| Formula | Case | Theory | Remark | E_opt (vertical), electron photoionization to the conduction band from charge -1 [eV] |
|---|---|---|---|---|
| baddeleyite-type hafnium oxide | point defect Hf_i, net spin 0 μB at charge 0 and 1 μB at charge -1 | r2SCAN | such energies were too low in their lab check | 0.83 |